DFT results

| crystal | symmetry | case | method | energy relative to the P3 order [meV/atom] |
|---|---|---|---|---|
| ordered Zr0.5Ti0.5SiO4 | P321, trigonal | P321 ordered phase, 0% dissimilar pairs | rigid-ion Morse (force field) | 2.784 |
| ordered Ge0.25Si0.75O2 | P312, trigonal | P312 ordered phase, 50% dissimilar pairs | rigid-ion Morse (force field) | -0.056 |